DFT results

gaseous SiH2(PMe3), name: dihydrido(trimethylphosphine)silicon by B2GP-PLYP-D3(BJ)//ωB97X-D3(BJ) (remark: not checked against measurements; the ion is at best metastable) -> anion vertical detachment energy (anion consists of loosely bound fragments) 1.24 eV
gaseous Fe(CO), name: carbonyliron by r2SCAN-D4//ωB97X-D3(BJ) (remark: not checked against measurements) -> VDE (anion) 1.10 eV
gaseous IrClBr3, name: tribromochloroiridium by r2SCAN-D4//ωB97X-D3(BJ) (remark: not checked against measurements) -> VDE (anion) 4.12 eV
gaseous TaMe4, name: tetramethyltantalum by CCSD(T)//ωB97X-D3(BJ) (remark: not checked against measurements) -> VDE (anion) 0.48 eV
gaseous CoF2(NH2), name: amidodifluorocobalt by ωB97M-V//ωB97X-D3(BJ) (remark: not checked against measurements; a structure keeps a stray imaginary mode; not a one-electron transition, so may not be a spectrum's first strong band) -> VDE (anion) 3.41 eV
gaseous CHCl2I, name: dichloroiodomethane by r2SCAN-D4//ωB97X-D3(BJ) (remark: not checked against measurements; not a one-electron transition, so may not be a spectrum's first strong band) -> anion vertical detachment energy (anion consists of loosely bound fragments) 3.22 eV
gaseous RhH2Cl, name: chlorodihydridorhodium by ωB97M-V//ωB97X-D3(BJ) (remark: not checked against measurements) -> VDE (anion) 3.24 eV
gaseous Mo(NtBu)(OH)2, name: (tert-butylimido)dihydroxomolybdenum by B2GP-PLYP-D3(BJ)//ωB97X-D3(BJ) (remark: not checked against measurements; spin-contaminated) -> VDE (anion) 1.24 eV